## the gas-phase ion-pair formation e⁻ + Mg(SiMe3)Cl → Mg(SiMe3)⁺ + Cl⁻ + e⁻
r2SCAN-D4//ωB97X-D3(BJ) results
remark: not checked against measurements
0 K thermochemical threshold energy: 7.13 eV

## gas-phase dissociative electron attachment e⁻ + TiCl3(NMe2) → TiCl3 + NMe2⁻
CCSD(T)//ωB97X-D3(BJ) results
remark: not checked against measurements; some of this molecule's thresholds have a large triples correction
0 K thermochemical threshold energy: 2.92 eV